[ωB97M(2)//PBE0-D3(BJ)] gas-phase reaction AlF3(CO) → AlF3 + CO (remark: this method missed its lab check): bond dissociation energy at 298 K (as an enthalpy) = 59.2 kJ/mol
[r2SCAN-D4//PBE0-D3(BJ)] gas-phase reaction SiF(OH)3 → SiF(OH)2 + OH (remark: not checked against measurements): bond dissociation energy at 298 K (as an enthalpy) = 549.3 kJ/mol
[ωB97M(2)//PBE0-D3(BJ)] gas-phase reaction InCl2(OMe) → InCl(OMe) + Cl (remark: not checked against measurements): bond dissociation energy at 298 K (as an enthalpy) = 364.0 kJ/mol
[ωB97M-V//PBE0-D3(BJ)] gas-phase reaction TaH3 → TaH2 + H (remark: not checked against measurements; spin-orbit coupling is treated only roughly): bond dissociation energy at 298 K (as an enthalpy) = 313.1 kJ/mol, ΔrG (298 K, 1 bar) = 281 kJ/mol, ΔrG (500 K, 1 bar) = 258 kJ/mol, ΔrG (700 K, 1 bar) = 235 kJ/mol
[CCSD(T)//PBE0-D3(BJ)] gas-phase reaction NbF4I → NbF4 + I (remark: not checked against measurements): bond dissociation energy at 298 K (as an enthalpy) = 205.2 kJ/mol
[ωB97M-V//PBE0-D3(BJ)] gas-phase reaction Ta(NMe2)4 → Ta(NMe2)3 + NMe2 (remark: not checked against measurements): bond dissociation energy at 298 K (as an enthalpy) = 347.5 kJ/mol, ΔrG (298 K, 1 bar) = 294 kJ/mol, ΔrG (500 K, 1 bar) = 256 kJ/mol, ΔrG (700 K, 1 bar) = 220 kJ/mol
[r2SCAN-D4//PBE0-D3(BJ)] gas-phase reaction PH2(SiH3) → PH2 + SiH3: bond dissociation energy at 298 K (as an enthalpy) = 279.9 kJ/mol
[ωB97M(2)//PBE0-D3(BJ)] gas-phase reaction SnCpMe3 → SnCpMe2 + Me: bond dissociation energy at 298 K (as an enthalpy) = 291.5 kJ/mol
[CCSD(T)//PBE0-D3(BJ)] gas-phase reaction Ba(allyl)2 → Ba(allyl) + allyl (remark: not checked against measurements; the program warned about an electronic state): bond dissociation energy at 298 K (as an enthalpy) = 231.9 kJ/mol
[r2SCAN-D4//PBE0-D3(BJ)] gas-phase reaction BMe2(NCO) → BMe2 + NCO (remark: not checked against measurements): bond dissociation energy at 298 K (as an enthalpy) = 546.7 kJ/mol
[PBE0-D3(BJ)] gas-phase reaction AsCl2(NMe2) → AsCl2 + NMe2 (remark: not checked against measurements): bond dissociation energy at 298 K (as an enthalpy) = 240.8 kJ/mol, ΔrS(298 K, 1 bar) = 183 J/(mol K)
[PBE0-D3(BJ)] gas-phase reaction InI → In + I (remark: not checked against measurements; spin-orbit coupling is treated only roughly): bond dissociation energy at 298 K (as an enthalpy) = 309.9 kJ/mol, ΔrS(298 K, 1 bar) = 87 J/(mol K)
[ωB97M-V//PBE0-D3(BJ)] gas-phase reaction AgBr → Ag + Br: bond dissociation energy at 298 K (as an enthalpy) = 279.6 kJ/mol, ΔrG (298 K, 1 bar) = 253 kJ/mol, ΔrG (500 K, 1 bar) = 234 kJ/mol, ΔrG (700 K, 1 bar) = 215 kJ/mol
[ωB97M(2)//PBE0-D3(BJ)] the gas-phase reaction VCp2 → VCp + Cp (remark: not checked against measurements): bond dissociation energy at 298 K (as an enthalpy) = 508.3 kJ/mol
[r2SCAN-D4//PBE0-D3(BJ)] gas-phase reaction GaF3(NCMe) → GaF3 + MeCN, NCMe: acetonitrile (remark: this method missed its lab check): bond dissociation energy at 298 K (as an enthalpy) = 114.4 kJ/mol
[PBE0-D3(BJ)] gas-phase reaction ZnCl(NMe2) → ZnCl + NMe2 (remark: not checked against measurements): bond dissociation energy at 298 K (as an enthalpy) = 260.2 kJ/mol, ΔrS(298 K, 1 bar) = 164 J/(mol K)
[ωB97M-V//PBE0-D3(BJ)] gas-phase reaction GaMe2(OH) → GaMe2 + OH (remark: not checked against measurements): bond dissociation energy at 298 K (as an enthalpy) = 453.6 kJ/mol, ΔrG (298 K, 1 bar) = 410 kJ/mol, ΔrG (500 K, 1 bar) = 380 kJ/mol, ΔrG (700 K, 1 bar) = 350 kJ/mol
[ωB97M(2)//PBE0-D3(BJ)] the gas-phase reaction HfCl3(OSiH3) → HfCl2(OSiH3) + Cl (remark: not checked against measurements): bond dissociation energy at 298 K (as an enthalpy) = 507.9 kJ/mol
[PBE0-D3(BJ)] the gas-phase reaction TeEt2 → TeEt + Et: bond dissociation energy at 298 K (as an enthalpy) = 209.5 kJ/mol, ΔrS(298 K, 1 bar) = 188 J/(mol K)
[PBE0-D3(BJ)] gas-phase reaction GeCl2(SMe2) → GeCl2 + Me2S (remark: not checked against measurements): bond dissociation energy at 298 K (as an enthalpy) = 85.9 kJ/mol, ΔrS(298 K, 1 bar) = 153 J/(mol K)
[CCSD(T)//PBE0-D3(BJ)] gas-phase reaction SiH3(tBu) → SiH3 + tBu: bond dissociation energy at 298 K (as an enthalpy) = 331.5 kJ/mol
[ωB97M-V//PBE0-D3(BJ)] gas-phase reaction La(C5Me5)3 → La(C5Me5)2 + C5Me5 (remark: not checked against measurements; the functionals disagree widely): bond dissociation energy at 298 K (as an enthalpy) = 316.0 kJ/mol, ΔrG (298 K, 1 bar) = 233 kJ/mol, ΔrG (500 K, 1 bar) = 178 kJ/mol, ΔrG (700 K, 1 bar) = 123 kJ/mol
[PBE0-D3(BJ)] gas-phase reaction NiCl2(thf) → NiCl2 + THF, thf: tetrahydrofuran (remark: this method missed its lab check): bond dissociation energy at 298 K (as an enthalpy) = 94.5 kJ/mol, ΔrS(298 K, 1 bar) = 137 J/(mol K)
[r2SCAN-D4//PBE0-D3(BJ)] the gas-phase reaction SiF4(NHMe2) → SiF4 + HNMe2 (remark: not checked against measurements): bond dissociation energy at 298 K (as an enthalpy) = 56.9 kJ/mol
[ωB97M(2)//PBE0-D3(BJ)] gas-phase reaction P(NMe2)3 → P(NMe2)2 + NMe2 (remark: not checked against measurements): bond dissociation energy at 298 K (as an enthalpy) = 297.7 kJ/mol
[r2SCAN-D4//PBE0-D3(BJ)] gas-phase reaction HfCpEt3 → HfCpEt2 + Et (remark: not checked against measurements): bond dissociation energy at 298 K (as an enthalpy) = 279.3 kJ/mol
[r2SCAN-D4//PBE0-D3(BJ)] the gas-phase reaction Ti(CH2tBu)Cl3 → TiCl3 + CH2tBu: bond dissociation energy at 298 K (as an enthalpy) = 213.8 kJ/mol
[ωB97M(2)//PBE0-D3(BJ)] gas-phase reaction Mo(OMe)4 → Mo(OMe)3 + OMe (remark: not checked against measurements; a ground state's spin is unsure): bond dissociation energy at 298 K (as an enthalpy) = 330.8 kJ/mol
[r2SCAN-D4//PBE0-D3(BJ)] gas-phase reaction HfHCl3 → HfCl3 + H (remark: not checked against measurements): bond dissociation energy at 298 K (as an enthalpy) = 309.4 kJ/mol
[CCSD(T)//PBE0-D3(BJ)] the gas-phase reaction SnMe3(NiPr2) → SnMe3 + NiPr2 (remark: not checked against measurements): bond dissociation energy at 298 K (as an enthalpy) = 267.9 kJ/mol
[CCSD(T)//PBE0-D3(BJ)] gas-phase reaction GeH3Ph → GeH3 + Ph (remark: not checked against measurements): bond dissociation energy at 298 K (as an enthalpy) = 367.2 kJ/mol
[ωB97M-V//PBE0-D3(BJ)] gas-phase reaction CrCl2 → CrCl + Cl: bond dissociation energy at 298 K (as an enthalpy) = 370.3 kJ/mol, ΔrG (298 K, 1 bar) = 337 kJ/mol, ΔrG (500 K, 1 bar) = 314 kJ/mol, ΔrG (700 K, 1 bar) = 290 kJ/mol